First-principles data

We ran rev-vdW-DF2 on the band of the O-H stretch of hydrogen-bonded OH bonded to Si (the higher in wavenumber of 2 such; one mode per cell) at the reacting site before the step O-H* + SiMe3(NMe2) → O-SiMe2(NMe2)* + CH4 on a-SiO2 (4.1 OH/nm²) (1.5 nm² supercell) (remark: one small patch, and a learned potential made the glass) and found that its mean bond length ⟨r⟩ of the stretching bonds is 0.985 angstrom. When an In atom (bonded to 6 O; to 5 O without the defect; 3.82 Å from the defect) at an O vacancy holding one H (charge -1; as H on metal; the missing O was bonded to 1 In, 1 Ga and 1 Zn; nearest metals Zn at 1.9 Å, In at 2.2 Å, Ga at 2.4 Å, Ga at 3.0 Å and Ga at 3.4 Å) in amorphous In-Ga-Zn oxide (In:Ga:Zn = 2:1:1) is calculated with DFT (r2SCAN) (remark: not checked against measurements; a learned potential made the glass; metals trap two of the electrons, and in HSE06 such forms are almost never as stable as charge +1; includes a lasting rearrangement of the glass; without the cell's charged background, about 0.2 eV higher per unit of positive charge; with the core hole its sign may differ), the initial-state In 1s core-level binding energy shift relative to the In average in the defect-free film is 0.43 eV and the initial-state In 1s core-level binding energy shift relative to the same atom in the defect-free structure is 0.25 eV. When GaMe3 adsorbed on bare wurtzite ZnO(10-10) (molecular adsorption, coverage 0.75 nm⁻²) is calculated with r2SCAN+rVV10 (remark: partly dissociated, with a bond stretched by over 18%), the d_min(C_ads-Zn_surf) is 2.05 angstrom, the d_min(Ga_ads-O_surf) is 1.94 angstrom, the largest adsorption-induced change in Ga-C bond length is 0.388 angstrom and the largest adsorption-induced change in C-H bond length is 0.010 angstrom. When the gas-phase ion-pair formation e⁻ + VCl3(SMe) → VCl2(SMe)⁺ (rearranged) + Cl⁻ + e⁻ is calculated with r2SCAN-D4//ωB97X-D3(BJ) (remark: not checked against measurements), the thermodynamic threshold energy at 0 K is 8.30 eV. We ran RPBE//rev-vdW-DF2 on loss of one H atom from adsorbed CH3C(CH)CH2 to the surface, forming CH3C(CH)CH* and H*, on Si-terminated Mo3Si(110) and found that its energy barrier for the surface reaction from the adsorbed initial state is 0.56 eV. We ran HSE06 on r2SCAN geometries on a Zn atom (neighbours O at 1.89, 2.02 and 2.11 Å; H at 1.75 Å; nearest metal Ga at 2.82 Å; 1.71 Å from the defect) at an O vacancy holding one H (charge 0; as H on metal; the missing O was bonded to 1 In, 1 Ga and 1 Zn; nearest metals Zn at 1.7 Å, Ga at 1.9 Å, In at 2.8 Å, Ga at 3.2 Å and Zn at 3.7 Å) in amorphous InGaZnO4 with a low mass density of 4.75 g cm⁻³ (remark: not checked against measurements; a learned potential made the glass; it may ionize in a larger cell; the isotropic part lacks core polarization; this form is never the stable one in HSE06) and found that its A_iso(⁶⁷Zn) is 71.2 MHz, its ⁶⁷Zn HFC tensor principal value of least magnitude is 67.6 MHz, its intermediate-magnitude principal value of the ⁶⁷Zn hyperfine tensor is 68.4 MHz and its zinc-67 principal hyperfine parameter A of largest magnitude is 77.7 MHz. We ran r2SCAN-D4//ωB97X-D3(BJ) on dissociative electron attachment to gas-phase RuCl2(NH2) yielding RuCl(NH2)⁻ + Cl (remark: not checked against measurements) and found that its thermodynamic threshold energy at 0 K is 1.57 eV. When the Σ31 (7-32)[11-2] symmetric tilt grain boundary in bcc Nb is calculated with DFT (r2SCAN), the r_max of interstitial sites (site centre to nearest nucleus) is 2.16 angstrom. When the reaction Si-N + HF → Si-F + H-N of one molecule with one Si-N bond in a-SiCN:H (21 at.% H, Si46N32C26H28) (one site chosen for a low TS energy: bond length 1.77 Å, Si under attack bound to 1 H and 3 N, departing N bound to 3 Si at 113° and 116° from the bond) is calculated with r2SCAN+rVV10 (remark: the glass is a bond-switching model; this glass's gap and easiest reactions may be those of defects), the ΔE_ZPE (free gas + empty glass → pre-reactive complex) is 0.03 eV, the zero-point energy (ZPE) contribution to the transition state energy, referenced to the isolated molecule and the empty glass is 0.07 eV and the change in zero-point energy on reaction (from the free molecule and the empty glass) is 0.12 eV. We ran PBEsol on HSE06 geometries on the model's 48 O atoms bonded to three Hf in the amorphous HfO2 in a stack of amorphous SiO2 with an amorphous HfO2 overlayer (remark: atoms' shifts narrowly missed their lab check; one small model of the interface) and found that its mean initial-state O 1s binding energy shift relative to the average in the amorphous HfO2 interior is -0.04 eV, its minimum initial-state O 1s core-level shift relative to the mean line inside the amorphous HfO2 is -0.46 eV and its maximum initial-state O 1s core-level shift relative to the mean line inside the amorphous HfO2 is 0.42 eV. When an isolated pair of neutral O and Tc atoms (lowest electronic state found, head-on collision, by centre-of-mass energy) is calculated with scalar-relativistic PBE0 (remark: not checked against measurements), the distance of closest approach at 1 eV is 1.285 angstrom, the distance of closest approach at 3 eV is 1.245 angstrom, the distance of closest approach at 10 eV is 1.151 angstrom, the distance of closest approach at 30 eV is 1.010 angstrom, the distance of closest approach at 100 eV is 0.819 angstrom and the distance of closest approach at 300 eV is 0.641 angstrom. We ran HSE06 on r2SCAN+rVV10 geometries on tetragonal P42/nmc ZrO2 with Ce substituting 18.8% of the cations (zero stress, one Zr26Ce6O64 special quasirandom structure (SQS)) (remark: the same calculation in r2SCAN+rVV10 missed its lab check) and found that its relative energy (polar Pca2_1 phase = 0) is 1.5 meV per formula unit. When an oxygen–tin divacancy (VO–VSn) in tetragonal rutile SnO2 (charge-state-specific ground-state geometry) is calculated with hybrid DFT (HSE06) (remark: not checked against measurements), the defect relaxation volume in charge state -1 at EF = E_VBM is 6.7 Å^3 and the relaxation volume in charge state -1 with the Fermi level at the conduction band minimum is -2.1 Å^3. When interstitial As in diamond cubic Si (Fd-3m) (net spin 0 μB at charge +3 and 1 μB at charge +2) is calculated with hybrid DFT (HSE06) (remark: the same atoms are lower as another defect; it has rearranged away from the named sites; one charge is never the lowest (negative U)), the configuration coordinate displacement ΔQ for the +3/+2 transition is 6.45 amu^½ Å and the largest single-atom relaxation between charge states +3 and +2 is 0.77 angstrom. When the 180° DW on (31-40) in wurtzite-type ZnSe (IDB* model, kink interval 3½ cells, step mechanism: kink motion, biaxial strain (in the plane perpendicular to the polarization axis): +3%) is calculated with LDA on r2SCAN+rVV10 geometries (remark: not checked against measurements), the domain wall formation energy per unit area is 131.7 mJ/m² and the areal energy barrier for rigid domain-wall motion by one step is 56.1 mJ/m². We ran ωB97X-D3(BJ) on gaseous LuH⁺ (doublet, cation of: lutetium monohydride) and found that its Lu partial atomic charge (Hirshfeld) is 1.17 e, its H partial atomic charge (Hirshfeld) is -0.17 e, its Hirshfeld atomic spin population of lutetium is 0.95 and its Hirshfeld atomic spin population of hydrogen is 0.05. We ran HSE06 on r2SCAN+rVV10 geometries on a van der Waals stack of 5 WSe2 sheets in the order AbA, BaB, AcA, CbC, BcB (stacking order: bottom → top, anions: uppercase) (remark: not checked against measurements) and found that its vacuum-aligned CBM at fractional position 0.53 along Γ→K (top-side vacuum reference) is -3.666 eV, its wavefunction weight on layer 1 from the bottom at the conduction band edge Ec is 21 %, its wavefunction weight on layer 2 from the bottom at the conduction band edge Ec is 40 %, its wavefunction weight on layer 3 from the bottom at the conduction band edge Ec is 25 %, its wavefunction weight on layer 4 from the bottom at the conduction band edge Ec is 11 % and its wavefunction weight on layer 5 from the bottom at the conduction band edge Ec is 3 %. When an O atom (bonded to 3 Ga; 3.26 Å from the defect) at interstitial H (charge +1; as a hydroxyl; nearest metals Ga at 2.4 Å, Ga at 2.4 Å, Ga at 2.7 Å, Ga at 2.7 Å and Ga at 2.7 Å) in amorphous Ga2O3 is calculated with DFT (r2SCAN) (remark: not checked against measurements; a learned potential made the glass; without the cell's charged background, about 0.2 eV higher per unit of positive charge; with the core hole its sign may differ), the initial-state O 1s core-level binding energy shift relative to the O average in the defect-free film is 0.87 eV and the initial-state O 1s core-level binding energy shift relative to the same atom in the defect-free structure is -0.03 eV. When the 12 O atoms (those within 4 Å of the defect) at an O vacancy holding one H (charge +1; as H on metal; the missing O was bonded to 1 In and 3 Zn; nearest metals In at 1.9 Å, Zn at 2.0 Å, Zn at 2.0 Å, Zn at 2.3 Å and Zn at 3.4 Å) in amorphous In-Zn oxide (In:Zn = 1:3) is calculated with DFT (r2SCAN) (remark: not checked against measurements; a learned potential made the glass; includes a lasting rearrangement of the glass; without the cell's charged background, about 0.2 eV higher per unit of positive charge), the average O 1s XPS binding-energy shift (initial-state approximation, referenced to the same atoms without the defect) is 0.09 eV. When the surface reaction Al(CH3)3Cl_ads → Al(CH3)3_ads + Cl_ads on single-crystal Cu(111) is calculated with harmonic transition-state theory on rev-vdW-DF2 (remark: this method missed its lab check on barriers; only an estimate, as no saddle converged), the log10 kf(200 °C) in s⁻¹ is 10.8, the log10 kf(300 °C) in s⁻¹ is 11.1, the log10 kf(400 °C) in s⁻¹ is 11.4 and the log10 of the reverse rate constant in s⁻¹ at 300 °C, per site at unit coverages is 9.7. When an isolated pair of neutral Al and Br atoms (lowest electronic state found, the interaction energy over the bare nuclei's repulsion) is calculated with scalar-relativistic r2SCAN (remark: not checked against measurements), the screening function at r = 1.1 Å is 0.00953, the screening function at r = 1.2 Å is 0.00694, the screening function at r = 1.3 Å is 0.00484, the screening function at r = 1.4 Å is 0.00315, the screening function at r = 1.5 Å is 0.00183 and the screening function at r = 1.6 Å is 0.000824. We ran r2SCAN + defect scattering theory on a Pt-for-Mo substitution (PtMo) in MoSi2 (I4/mmm, no. 139) (remark: not checked against measurements; only the initial slope, as a whole at.% may add far less; may not be converged with the cell's size) and found that its Δρ0,avg/c in the dilute limit is 169 μΩ cm per at.%, its specific residual resistivity along the a axis (dilute limit) is 196 μΩ cm per at.% and its c-axis residual resistivity per atomic percent in the dilute limit is 115 μΩ cm per at.%. When H2 adsorbed on amorphous Al2O3 with 7.2 OH per nm², carrying the product of O-H* + RuO4 → O-RuO3(OH)* (1.11 nm² surface unit cell) is calculated with HSE06-D3(BJ)//r2SCAN+rVV10 (remark: not checked against measurements; its electronic state is in doubt; one patch of a glass that a learned potential made; the slab has a lower form), the molecular adsorption energy (negative if bound) is -0.13 eV. We ran r2SCAN+rVV10 on rescaled rev-vdW-DF2 geometries on one antimony atom incorporated on the niobium sublattice of NbSi2 at 0.7 Å below the silicon-terminated (10-12) face (off-site relaxation of Sb) (remark: the same calculation in rev-vdW-DF2 missed its lab check on pure metals; reference state: metastable, as a structure with a displaced host atom lies lower) and found that its energy of the impurity at this site relative to the same kind of site 4.1 Å deep (negative means more stable here) is -3.97 eV. We ran DFT (PBEsol) on tetragonal (P42/nmc) Hf0.5Zr0.5O2 with La on 3.12% of the cation sites and Ta on 3.12% of the cation sites (stress-free, one quasi-random Hf15Zr15LaTaO64 cell) (remark: not checked against measurements) and found that its ⟨ε∞⟩ is 5.39. We ran PBEsol on rescaled r2SCAN geometries on a free-standing 0.66 nm thick (100) film of CoSi (P213) (12 atomic layers, both faces Co/Si-terminated and cut 1.32 Å above the next Co/Si layer) (remark: not checked against measurements) and found that its energy ΔE above the bulk crystalline phase (T = 0 K) is 0.593 eV per atom and its (E − E_bulk)/A at 0 K (A the nominal surface area) is 2.96 J/m2. When a vacancy of Si next to interstitial H in zinc-blende SiGe (F-43m) (an ordered alloy, charge 0, spin 1/2, about Cs symmetry, nucleus: Ge with 3 Si at 2.40 to 2.50 Å and 1 H at 2.75 Å, 3.71 Å from the atom with the most spin, mean of 2 alike) is calculated with PBEsol on HSE06 geometries (remark: rough, as it's sensitive to the k-mesh; the isotropic part lacks core polarization), the a_iso(⁷³Ge) is -21.9 MHz and the b(⁷³Ge) (hyperfine tensor with A∥ = a + 2b) is -1.44 MHz. When Re(NH2)⁺ formation from gas-phase ReO(NH2) (e⁻ + ReO(NH2) → Re(NH2)⁺ + O + 2e⁻) is calculated with ωB97M-V//ωB97X-D3(BJ) (remark: not checked against measurements), the thermodynamic threshold energy at 0 K is 13.95 eV. We ran r2SCAN+rVV10 on SiMe3(OMe) adsorbed on β-Si3N4(0001) with 6.0 NH2 and 6.0 NH per nm² (coverage 0.67 per nm², intact) and found that its net QTAIM charge of the adsorbate is 0.00 e and its vacuum energy level shift on adsorption is -0.22 eV. When the elementary step CH2C(O)NC* + * → CH2CO* + CN* on Ni(111) is calculated with harmonic transition-state theory on RPBE//rev-vdW-DF2, the log10 kf(200 °C) in s⁻¹ is 9.7, the log10 kf(300 °C) in s⁻¹ is 10.5, the log10 kf(400 °C) in s⁻¹ is 11.0 and the log10 of the reverse rate constant in s⁻¹ at 300 °C, per site at unit coverages is 8.7. When the band of the torsion of CH3 bonded to N (mixed with the skeletal bend at Hf bonded to three N and O; 2 modes per cell) at the reacting site after the step O-H* + Hf(NMe2)4 → O-Hf(NMe2)3* + HNMe2 on Ge(100)-(2×1), with one OH and one H on each dimer, and every OH on the same side of the row (1.3 nm² cell) is calculated with DFT (PBEsol) (remark: not checked against measurements; the product may have lower forms), the IR band intensity per simulation cell (electric field along the surface normal) is 0.0 km/mol. We ran RPBE//rev-vdW-DF2 on AlBrCl3* -> AlBrCl2* + Cl* on γ-TiAl(110) with Al termination (remark: this method puts whole depositions too far uphill) and found that its reaction energy with each species adsorbed separately is -0.37 eV.